Computed values

* triclinic ZnGa₂Te₃S in P1: r2SCAN+rVV10 compression modulus 40 GPa
* NbVPt6 in P4/mmm: r2SCAN formation energy -0.59 eV atom⁻¹
* triclinic Ta₇Nb₂Pd in P1̄: r2SCAN formation energy -0.04 eV atom⁻¹
* tetragonal BaPd₂PtAs₂ in I4/mmm: r2SCAN wavelength of the dip in R(λ) 630 nm, reflectance at the dip minimum 34 %
* tetragonal La₄YAg in P4/mmm: r2SCAN (remark: metallic, and in good metals electrons carry most of the heat) ratio of bulk to shear moduli (K/G) 1.61, vl 3.07 km/s, transverse acoustic velocity 1.79 km/s, mean sound speed 1.99 km/s, Debye temperature 182 K, glass limit of κ_lat 0.35 W m-1 K-1
* cubic Cs₂NaAlCl₆ in Fm3̄m: r2SCAN+rVV10 number of 5p electrons per cesium atom in filled states 6.0, barycentre of the filled part of the Cs 5p band referenced to the valence band edge Ev -5.78 eV, number of 3p electrons per aluminum atom in filled states 1.5, number of 3p electrons per chlorine atom in filled states 5.6, barycentre of the filled part of the Cl 3p band referenced to the valence band edge Ev -1.34 eV
* rhombohedral Sc₄CoNi₂Rh in R3̄m: r2SCAN magnetization 0.15 T, spin polarization at EF -6 %
* orthorhombic CoPt₂Zn in Pmmm: r2SCAN ε′(633 nm) -0.72, ε2 at 633 nm 21
* trigonal YMgCo₂Ge₂ in P3̄m1: r2SCAN Ge quadrupolar coupling constant CQ (absolute value) 12.2 MHz, highest zero-field quadrupole resonance frequency of the Ge nuclei 2.03 MHz
* orthorhombic LaMg₅Ni₂ in Immm: r2SCAN width of the energy range where the principal components of Re ε differ in sign 0.00 eV, absorptive part ε2 of the interband dielectric function averaged from 800 to 2500 nm 42
* monoclinic C₂H₅Cl₅GaP₅ in P2₁/c: r2SCAN+rVV10 mean atomic volume 18.9 Å3/atom
* monoclinic Ca₃Ir₂B in C2/c: r2SCAN imaginary part of the interband dielectric function at 3 eV 8.3, imaginary part of the interband dielectric function at 5 eV 5.1
* Zr6C5 in C2/c: r2SCAN shear modulus G 147 GPa, Young's modulus E 352 GPa, Poisson's ratio 0.19, mass density 6.39 g/cm^3, modulus of hydrostatic compression 192 GPa, universal anisotropy factor AU 0.02
* monoclinic Sb₂O₃ in C2/m: r2SCAN+rVV10 Sb–O nearest-neighbor distance 1.93 angstrom
* trigonal SrLaPd₂As₂ in P3̄m1: r2SCAN imaginary part of the interband dielectric function at 0.5 eV 20, imaginary part of the interband dielectric function at 0.75 eV 13, imaginary part of the interband dielectric function at 1 eV 7.3, imaginary part of the interband dielectric function at 1.25 eV 5.4, imaginary part of the interband dielectric function at 1.5 eV 11, imaginary part of the interband dielectric function at 2 eV 8.7
* Pd14AgTe in Amm2: r2SCAN ⟨V_Bader⟩(Pd) 15.4 Å³, ⟨V_Bader⟩(Ag) 14.6 Å³, ⟨V_Bader⟩(Te) 17.9 Å³
* monoclinic KCeVWO₆ in Cm: r2SCAN+U shifted to the HSE06 gap refractive index along the c axis at 589 nm 2.44, index of refraction for b-polarized light (589 nm) 2.81, RI (589 nm, ⊥ bc plane) 4.24
* Na2S5 in Pnma: r2SCAN average electron effective mass 1.80 m₀
* monoclinic TlAgHg₂Cl₆ in C2/c: r2SCAN+rVV10 mean atomic volume 27.1 Å3/atom
* hexagonal TmZnGa in P6₃/mmc: r2SCAN Zn–Ga nearest-neighbor distance 2.49 angstrom, Tm–Zn nearest-neighbor distance 3.06 angstrom
* rhombohedral CaMg₂Ag₂Sn₂ in R3̄m: r2SCAN density of states at the Fermi energy 0.22 per eV per atom
* rhombohedral Ag₇PaSe₆ in R3: r2SCAN number of 4d electrons per silver atom in filled states 9.8, barycentre of the filled part of the Ag 4d band referenced to the valence band edge Ev -3.89 eV, number of 6d electrons per protactinium atom in filled states 2.8, number of 5f electrons per protactinium atom in filled states 1.7, barycentre of the filled part of the Pa 5f band referenced to the valence band edge Ev -1.00 eV, number of 4p electrons per selenium atom in filled states 4.6
* triclinic NiAu₇Zn₄ in P1̄: r2SCAN number of 3d electrons per nickel atom in filled states 9.0, DOS-weighted average of E − EF over occupied Ni 3d states -1.14 eV, number of 5d electrons per gold atom in filled states 9.8, DOS-weighted average of E − EF over occupied Au 5d states -4.80 eV, number of 3d electrons per zinc atom in filled states 10, DOS-weighted average of E − EF over occupied Zn 3d states -7.65 eV
* tetragonal LaMg₈Ir₄ in I4/mmm: r2SCAN elastic tensor component C11 179 GPa, elastic tensor component C12 39.1 GPa, elastic tensor component C13 63.3 GPa, elastic tensor component C33 180 GPa, elastic tensor component C44 26.9 GPa, elastic tensor component C66 20.8 GPa
* monoclinic CsCuScCl₅ in C2/c: r2SCAN+rVV10 Bader partial charge averaged over Cs sites 0.87 e, Bader partial charge averaged over Cu sites 0.70 e, Bader partial charge averaged over Sc sites 2.00 e, Bader partial charge averaged over Cl sites -0.71 e
* monoclinic RbNa₂TlI₄ in P2/m: r2SCAN shifted to the HSE06 gap with spin–orbit coupling n(589 nm) at 4° from the a axis 2.04, index of refraction for b-polarized light (589 nm) 2.04, refractive index at 589 nm for light polarized nearly perpendicular to the ab plane 2.11
* Cu2ZnTiS4 in I-42m: r2SCAN energy above the convex hull 37 meV atom⁻¹, atomisation energy per atom 4.12 eV atom⁻¹, mass density 4.06 g/cm^3
* MnV4O12 in C2: r2SCAN+U mean atomic volume 13.6 Å3/atom
* orthorhombic CoRhPt₂ in Cmmm: r2SCAN Co 3d partial density of states at the Fermi level per eV per Co atom 1.01, Rh 4d partial density of states at the Fermi level per eV per Rh atom 1.18, Pt 5d partial density of states at the Fermi level per eV per Pt atom 0.60
* trigonal KCaCrBr₆ in P3̄1c: r2SCAN+U+rVV10 spin splitting between the valence band edges 0.07 eV, opposite-spin conduction band edge above the CBM 1.54 eV
* monoclinic CuAu₃Zn in C2/c: r2SCAN product of resistivity and electron mean free path along the least favourable axis 11.3 ×10⁻¹⁶ Ω m²
* orthorhombic ZrAgAl in Pnma: r2SCAN Ag–Al nearest-neighbor distance 2.60 angstrom, Zr–Al nearest-neighbor distance 2.86 angstrom